Calculated properties

Formula  Symmetry  Case  Method  Remark  Result
MoO(NH)Cl4_ads → MoOCl4_ads + NH_ads on Mo2N(001) (β phase, Mo/N surface termination)  -  -  RPBE//rev-vdW-DF2  -  activation barrier from the adsorbed reactant 0.58 eV
an O vacancy near the interface of SiO2 on the polar faces of GaN  -  1.4 Å into the amorphous SiO2 from interface 2, the N face, (000-1), of GaN against SiO2, at a site bonded to 2 Si  HSE  one site in one model  net spin moment (charge state +2) 0.00 μB; shortest distance across the vacancy, Si-Si (charge state +2) 4.12 Å
fcc Cu(111)/TaN(111)/fcc Cu(111) junction with 7 atomic layers of Ta-terminated rock-salt TaN  -  films in order from the bottom, supercell of 13/9/13 surface cells, strained ≤ 1.5% to match, close-packed rows of each film at 14° then 14° to those of the film below, no misorientation between the two leads  r2SCAN + Landauer transport  this method missed its lab check on sharp joins of pure metals; an idealized interface  specific resistance 2.15 fΩ m²; mean electron reflection probability 70.5 %; Landauer conductance per area 0.3279 ×10¹⁵ S/m²
amorphous In-Ga-Zn-O (In:Ga:Zn = 4:1:1)  -  O atom (bonded to 4 In at 2.14 to 2.34 Å), pristine, quenched model 4  r2SCAN with semicore states  such values missed their lab check; a learned potential made the glass  quadrupole coupling C_Q of ¹⁷O -2.49 MHz
gaseous WSCl4  -  name: tetrachlorosulfidotungsten  B2GP-PLYP-D3(BJ)//ωB97X-D3(BJ)  not checked against measurements  vertical ionization energy 10.87 eV; adiabatic ionization energy 10.06 eV; vertical electron affinity 3.02 eV; adiabatic electron affinity 3.24 eV; anion vertical detachment energy 3.36 eV
clean (0001) surface of cobalt  -  Ru atom (in C10H9Ru; bonded to 10 C) of reacted RuCp2 (split into C10H9Ru (on Co) and H (on Co)), at a coverage of 1.19/nm²  PBEsol ΔSCF on r2SCAN+rVV10 geometries  its lab check passed, but had no case like this; its calibration, in a metal, may not carry over; other products may be lower; less sure for a transition metal in a compound  core-level Ru 3d5/2 binding energy (from the Fermi level, calibrated to one measured line) 280.35 eV
H2O adsorbed on the clean Nb(110) surface  -  adsorbed without dissociation, 0.81/nm²  rev-vdW-DF2  the same calculation in r2SCAN+rVV10 missed its lab check; at best metastable, as a reacted form is lower in r2SCAN+rVV10  adsorption energy (negative if bound) -0.69 eV
NH2 adsorbed on the clean Pd(111) surface  -  adsorbed without dissociation, 0.95/nm²  vdW-DF2  the same calculation in r2SCAN+rVV10 missed its lab check  adsorption energy (negative if bound) -2.13 eV
GaAs (gallium arsenide)  -  v_Ga center, charge 0, spin 3/2, about C3v symmetry, nucleus: As with 3 Ga at 2.46 Å, with the most spin  PBEsol on HSE06 geometries  not a gapped ground state in this method  net spin on the atom (in its Voronoi cell) 0.458 electrons
AlN (aluminum nitride)  -  W_Al center, isotropic average, defect density 1e20 cm-3, +1 charge state, 2 unpaired spins, electron-phonon scattering not included  r2SCAN + T-matrix and Boltzmann transport  this method missed its lab check on dopants that give free carriers; the defect's scattering is probably a little low; leaves out scattering by the defect's spin or reorientation  lattice thermal conductivity at 300 K (free paths limited by boundaries to 20 nm) 28.5 W/(m K); lattice thermal conductivity at 300 K (free paths limited by boundaries to 100 nm) 56.7 W/(m K); lattice thermal conductivity at 300 K (free paths limited by boundaries to 1000 nm) 80.3 W/(m K)
single interstitial Mo atom in a-La2O3  -  E_F = E_g/2 above the VBM  HSE06 on r2SCAN geometries  not checked against measurements; a learned potential made the glass; this method may prefer other sites  most stable charge state 5 e
substitutional Hf at a lattice site 2.3 Å below the stepped Ru(10-15) surface  -  -  r2SCAN+rVV10 on rescaled rev-vdW-DF2 geometries  the same calculation in rev-vdW-DF2 missed its lab check on pure metals  substitution energy (Hf taken from solid Hf, Ru returned to solid Ru) -1.27 eV; segregation energy (from the like site 3.9 Å deep, negative if this site is favored) -0.27 eV
α-quartz SiO2  P3221  N on O's site next to P on Si's site, charge +1, spin 1/2, about C1 symmetry, nucleus: O with 1 P at 1.53 Å and 1 Si at 1.68 Å, 2.53 Å from the atom with the most spin  r2SCAN on HSE06 geometries  -  quadrupole coupling eQVzz/h of ¹⁷O -6.97 MHz; net spin on the atom (in its Voronoi cell) 0.040 electrons
amorphous In-Ga-Zn-O (In:Ga:Zn = 1:2:1)  -  O atom (bonded to 1 In, 2 Ga and 1 Zn at 1.86 to 2.37 Å), pristine, quenched model 3  r2SCAN with semicore states  such values missed their lab check; a learned potential made the glass  quadrupole coupling C_Q of ¹⁷O 4.24 MHz
gas-phase dissociative ionization e⁻ + CF3C≡CF → CF3 + C2F⁺ + 2 e⁻  -  parent molecule: tetrafluoropropyne  r2SCAN-D4//ωB97X-D3(BJ)  -  thermochemical threshold energy at 0 K 16.06 eV
amorphous Si2N2O with surface coverages of 1.7 nm⁻² for NH2, 3.4 nm⁻² for OH and 3.4 nm⁻² for NH  -  reaction N-H* + Hf(NMe2)4 → N-Hf(NMe2)3* + HNMe2 (Hf(NMe2)4 = tetrakis(dimethylamido)hafnium), slab cell with a surface area of 1.18 nm²  r2SCAN+rVV10  its edge-sharing tetrahedra may be unusually reactive; one patch of a glass that a learned potential made; the slab has a lower form  length of the new Hf-N bond in the product 2.16 Å